Calculated properties

WC predicts that Ti2TaC2N (space group I4mm, no. 107) has a density of states N(E) averaged over approximately EF ± 0.2 eV of 0.338 states/eV per atom. DFT (PBE) predicts that Au2Cu2In3Sn (space group Pmm2, no. 25) (under biaxial strain of -1% in the (010) plane) (remark: doubtful) has a density of states N(E) averaged over approximately EF ± 0.2 eV of 0.338 states/eV per atom and a strain energy of 0.311 meV/atom. DFT (PBE) gives Mo5Ag (space group P2/m, no. 10) (+2% uniaxial deformation along [001], cell otherwise fixed) a density of states N(E) averaged over approximately EF ± 0.2 eV of 0.674 states/eV per atom, a strain energy of 5.627 meV/atom and a uniaxial stress (+ tensile, − compressive) of 5.696 GPa. DFT (PBE) gives Ti3Hf2C2N3 (space group R3m) (+2.4% biaxial strain in the (0001) plane) a density of states N(E) averaged over approximately EF ± 0.2 eV of 0.299 states/eV per atom, a strain energy of 20.34 meV/atom and a mean biaxial stress (tension positive) of 12.33 GPa. rSCAN predicts that CuIn2Sn2 (space group I4/mmm, no. 139) has a density of states N(E) averaged over approximately EF ± 0.2 eV of 0.406 states/eV per atom. optB88-vdW gives AlCu (space group Pm-3m, no. 221) a density of states N(E) averaged over approximately EF ± 0.2 eV of 0.343 states/eV per atom and a Fermi-surface average of vF of 9.329 10⁵ m/s. DFT (PBEsol) predicts that MgHgF3 (space group Pm-3m, no. 221) has a density of states N(E) averaged over approximately EF ± 0.2 eV of 0.436 states/eV per atom. DFT (PBE) gives MgCdSn2Se4 (space group Cmmm) (-0.8% uniaxial strain along [001]) a density of states N(E) averaged over approximately EF ± 0.2 eV of 0.152 states/eV per atom, a strain energy of 0.315 meV/atom and a uniaxial stress (+ tensile, − compressive) of -0.467 GPa. DFT-LDA predicts that ordered MnHg0.5Cd0.5 (space group Fm-3m, no. 225) (uniaxial strain ∥ [111]: -2.4%) has a density of states N(E) averaged over approximately EF ± 0.2 eV of 0.544 states/eV per atom, a Fermi-surface average of vF of 4.423 10⁵ m/s and a maximum local spin moment of 4.068 Bohr magnetons. DFT (PBE) gives GaBSb2 (space group R3m) (on the lattice of InBSb2) a density of states N(E) averaged over approximately EF ± 0.2 eV of 0.115 states/eV per atom. DFT-LDA gives delta′-dititanium nitride a density of states N(E) averaged over approximately EF ± 0.2 eV of 0.411 states/eV per atom. WC gives TmNiP (space group F-43m, no. 216) (remark: doubtful: the run may have ended in a false, metastable or unconverged electronic or spin state) a density of states N(E) averaged over approximately EF ± 0.2 eV of 4.474 states/eV per atom, a Fermi-surface average of vF of 0.426 10⁵ m/s, a spin polarization P close to the Fermi level of -94.06 % and a maximum local spin moment of 1.585 Bohr magnetons. revPBE predicts that LaCo2GeSi (space group I4mm, no. 107) has a density of states N(E) averaged over approximately EF ± 0.2 eV of 0.809 states/eV per atom. r2SCAN meta-GGA gives Au4C3 (space group R-3m, no. 166) a density of states N(E) averaged over approximately EF ± 0.2 eV of 0.410 states/eV per atom. Experimentally, Fe (Im-3m) has an ordered moment of 2.175 μB (α, for Fe, 300 K, spin moment). DFT (PBE) predicts that bcc iron (space group Im-3m, no. 229) has a density of states N(E) averaged over approximately EF ± 0.2 eV of 0.962 states/eV per atom, a Fermi-surface average of vF of 3.936 10⁵ m/s, a spin polarization P close to the Fermi level of 47.38 % and a maximum local spin moment of 2.232 Bohr magnetons. DFT (PBEsol) predicts that RuCuAl2 (space group Cmme, no. 67) (uniaxial strain ∥ [100]: +1.2%) has a density of states N(E) averaged over approximately EF ± 0.2 eV of 0.498 states/eV per atom, a strain energy of 1.874 meV/atom and a uniaxial stress (+ tensile, − compressive) of 3.612 GPa.